EuOs2P2 (space group I4/mmm) by PBEsol -> minority-spin transport electron-phonon coupling constant 0.43
EuGa2Al2 (space group I4/mmm) by PBEsol -> minority-spin transport electron-phonon coupling constant 0.37